DFT results

copper(II) nitrate (C2/c) by r²SCAN+rVV10 -> formation enthalpy -0.37 eV per atom [measured: Cu(NO3)2 (phase not stated): formation enthalpy -73.1 kcal/mol, or -0.352 eV/atom (291 K)]
Ca(OH)2·H2O (Pm) by r²SCAN+D3 -> formation enthalpy -1.66 eV per atom